Relaxed structures from a DFT study of the etch step SF6(g) → F (on 2 Ta) + 4 F (each on 3 Ta) + SF (on 4 Ta) (SF6 breaking its S-F bond) on bare Ta(110)

They can include metastable forms and reference structures, such as a clean host or a free molecule. Learned potentials proposed many of the starting structures, and made any amorphous part.

A slab (F6STa64), relaxed in r2SCAN+rVV10 with the first 32 atoms held:
71
Lattice="11.4097 0 0 -3.8032 10.7572 0 0 0 25" pbc="T T F"
Ta 0.951 1.345 6
Ta 3.803 1.345 6
Ta 6.656 1.345 6
Ta 9.508 1.345 6
Ta 0 4.034 6
Ta 2.852 4.034 6
Ta 5.705 4.034 6
Ta 8.557 4.034 6
Ta -0.951 6.723 6
Ta 1.902 6.723 6
Ta 4.754 6.723 6
Ta 7.606 6.723 6
Ta -1.902 9.412 6
Ta 0.951 9.412 6
Ta 3.803 9.412 6
Ta 6.656 9.412 6
Ta 0 0 8.329
Ta 2.852 0 8.329
Ta 5.705 0 8.329
Ta 8.557 0 8.329
Ta -0.951 2.689 8.329
Ta 1.902 2.689 8.329
Ta 4.754 2.689 8.329
Ta 7.606 2.689 8.329
Ta -1.902 5.379 8.329
Ta 0.951 5.379 8.329
Ta 3.803 5.379 8.329
Ta 6.656 5.379 8.329
Ta -2.852 8.068 8.329
Ta 0 8.068 8.329
Ta 2.852 8.068 8.329
Ta 5.705 8.068 8.329
Ta 0.951 1.344 10.649
Ta 3.803 1.344 10.649
Ta 6.656 1.344 10.649
Ta 9.508 1.345 10.649
Ta 0 4.033 10.649
Ta 2.852 4.033 10.649
Ta 8.558 4.034 10.65
Ta -0.951 6.723 10.649
Ta -1.901 9.413 10.65
Ta 6.656 9.412 10.65
Ta 5.705 4.033 10.65
Ta 1.901 6.724 10.651
Ta 4.755 6.723 10.651
Ta 7.607 6.723 10.651
Ta 0.951 9.412 10.651
Ta 3.803 9.413 10.651
Ta 0 0 12.884
Ta 2.851 0.001 12.889
Ta 5.701 0.001 12.886
Ta 8.555 0.002 12.886
Ta -0.951 2.688 12.887
Ta 1.902 2.688 12.884
Ta 4.755 2.688 12.888
Ta 7.607 2.687 12.887
Ta -1.898 5.379 12.887
Ta 0.949 5.378 12.884
Ta 3.806 5.376 12.879
Ta 6.662 5.373 12.885
Ta -2.851 8.067 12.888
Ta -0.004 8.068 12.886
Ta 2.847 8.072 12.887
Ta 5.708 8.066 12.88
F 3.112 7.89 16.322
F 4.105 5.895 16.411
F 5.338 7.754 16.369
S 4.169 7.211 17.282
F 4.231 8.526 18.142
F 5.224 6.533 18.229
F 3 6.67 18.184
